Simulation summary

Formula  Symmetry  Case  Functional  Remark  Result
W4Ru2CoCu  Amm2  -1% uniaxial strain along [001]  DFT (PBEsol)  -  N(E) within ~0.2 eV of EF 0.715 states/eV per atom; uniaxial stress σ (positive in tension) -2.982 GPa
3R-NbS2  -  external pressure of 1 GPa  rev-vdW-DF2  -  N(E) within ~0.2 eV of EF 0.924 states/eV per atom; mean carrier speed at the Fermi energy 2.342 10⁵ m/s
Cr2Pt3Cu  P4/mmm, No. 123  -  OFR2  -  N(E) within ~0.2 eV of EF 0.708 states/eV per atom; spin polarization around the Fermi energy 17.52 %; max. atomic spin moment ms 0.826 μ_B
Ni2CoSi  F-43m, No. 216  -  DFT (PBEsol)  -  N(E) within ~0.2 eV of EF 1.085 states/eV per atom; mean carrier speed at the Fermi energy 1.877 10⁵ m/s; C11 236.1 GPa; C12 251.1 GPa; C44 130.7 GPa
In5N3As2  R3m, No. 160  -  DFT (LDA)  doubtful  N(E) within ~0.2 eV of EF 0.109 states/eV per atom
SbTeO  I4/mmm, No. 139  -  hybrid DFT (HSE06)  -  N(E) within ~0.2 eV of EF 0.089 states/eV per atom
YCoGe  P6_3/mmc, No. 194  keeping the UCoGe lattice  DFT (r2SCAN)  -  N(E) within ~0.2 eV of EF 0.465 states/eV per atom; spin polarization around the Fermi energy -19.83 %; max. atomic spin moment ms 0.927 μ_B
PtSe2  P6_3/mmc, No. 194  -  hybrid DFT (HSE06)  -  N(E) within ~0.2 eV of EF 0.405 states/eV per atom
Pt3Cu4  R3m  -1% biaxial strain in the (0001) plane  HSE12s  -  N(E) within ~0.2 eV of EF 0.302 states/eV per atom
CaFeSn2  Cmcm  -  DFT (r2SCAN)  -  N(E) within ~0.2 eV of EF 0.575 states/eV per atom; max. atomic spin moment ms 2.491 μ_B
VZrPtS6  P3m1, No. 156  -  DFT (LDA)  -  N(E) within ~0.2 eV of EF 0.310 states/eV per atom; spin polarization around the Fermi energy 66.51 %; max. atomic spin moment ms 1.083 μ_B
CaAu4In2  I4/mmm  on the lattice of CaAu4Ag2  DFT (PBEsol)  -  N(E) within ~0.2 eV of EF 0.321 states/eV per atom
MoNiAg2Al6  Amm2, No. 38  external pressure of 9 GPa  hybrid DFT (HSE06)  -  N(E) within ~0.2 eV of EF 0.190 states/eV per atom
D019 MoCo3  P63/mmc  -3% uniaxial strain along [1-100]  PBEsol+SOC  -  N(E) within ~0.2 eV of EF 0.862 states/eV per atom; max. atomic spin moment ms 0.305 μ_B; largest single-atom μ_orb (magnitude) 0.010 μ_B
La5SbBi4  I4/m, No. 87  under uniaxial strain of +2% in the [001] direction  DFT (PBEsol)  -  N(E) within ~0.2 eV of EF 0.146 states/eV per atom; energy relative to the unstrained structure 5.238 meV per atom; uniaxial stress σ (positive in tension) 2.336 GPa
VPtSe2Te2  P-6m2, No. 187  -  DFT (PBEsol)  -  N(E) within ~0.2 eV of EF 0.656 states/eV per atom; spin polarization around the Fermi energy -23.51 %; max. atomic spin moment ms 0.866 μ_B